DFT results

Task: estimate the PET-MAD-S 1.6 (machine-learned potential) result for the (11-20) surface of In2BAs3 (P3m1) (4.1 Å film).
Answer: specific surface energy 0.23 J m⁻²

Q: What does GGA-PBE give for the (11-20) facet of ordered Mg0.8Cd0.2S (#160) (8.1 Å film)?
A: The specific surface energy is 0.51 J m⁻².